Simulation summary

The band of the symmetric Si-O stretch of O bonded to two Si (mixed with the symmetric Si-O stretch of O bonded to C and Si; skeletal bend at Si bonded to four O; one mode per cell) at the reacting site after the step O-H* + Si(nPr)(OMe)3 → O-Si(OMe)3* + C3H8 on α-cristobalite SiO2(101) with a single-silanol density of 4.9 nm⁻² (1.6 nm² cell) was studied in rev-vdW-DF2 (remark: such values missed their lab check in r2SCAN+rVV10; the product may have lower forms), where its harm. freq. equals 756 1/cm.